Calculated properties

We ran hybrid DFT (HSE06) on a neutral F vacancy in SrZnSbF [P4/nmm] (32-atom cell, from the pure elements) (remark: doubtful: it includes the strain energy of another functional's geometry) and found that its formation enthalpy is 6.43 eV.
When the (110) facet of Zr3Ti2Ag [P4/mmm] (8.7 Å film) is calculated with vdW-DF2, the work function φ is 4.15 eV.
We ran HSE12s on Ge on the Al site in NbCo4Al [F-43m] (1 in 4) and found that its D(E) averaged from about 0.4 eV below to about 0.4 eV above E_F is 0.173 states/eV per atom, its electron spin polarization in an energy window around E_F is -3.05 %, its net spin magnetic moment per cell is 23.46 μB and its highest spin magnetic moment among all atomic sites is 2.237 μB.
We ran DFT (r2SCAN) on the (10-10) facet of ScAgSe2 [P-3m1] (16.7 Å film) and found that its E_surf is 0.59 J/m^2.
When Ag on the Ir site (13-fold site) in HfIr5Al4 [P4/mmm] (1 in 20) is calculated with DFT (r2SCAN), the cell parameter a is 2.974 Å, the cell parameter along the c axis is 16.08 Å, the mean distance between the dopant and its 13 nearest neighbours is 2.861 Å and the change in cell volume per atom is 0.540 %.
We ran PBEsol+DMFT on the (10-11) facet of ilmenite-type sodium manganese trichloride (10.8 Å film) and found that its largest lasting magnetic moment of any d shell in the paramagnetic regime is 4.880 μB and its highest instantaneous on-site magnetic moment of the d electrons is 4.892 μB.
When the (10-10) facet of Cu3Zn [P63/mmc] (8.8 Å film) is calculated with BEEF-vdW, the work function φ is 4.77 eV.
We ran r²SCAN+SOC on Cd on the Cu site in L12 AuCu3 (1 in 24) (remark: doubtful) and found that its D(E) averaged from about 0.4 eV below to about 0.4 eV above E_F is 0.286 states/eV per atom.